{"formula": "bare, unpassivated (-111) surface of the monoclinic polymorph of HfO2", "case": "surface Hf atom (bonded to 6 O and H; 0.9 Å below the adsorbate-free surface's top heavy atom; one of 2 alike) beside intact adsorbed trisilylamine, coverage = 0.76/nm2", "xc": "r²SCAN ΔSCF on r²SCAN+rVV10 geometries", "remark": "its lab check passed, but had no case like this; its calibration, in a metal, may not carry over; at best metastable, as a reacted form is lower; less sure for a transition metal in a compound", "core-level Hf 4f7/2 binding energy (from the vacuum level of the adsorbate-free surface, calibrated to one measured line) [eV]": 21.63}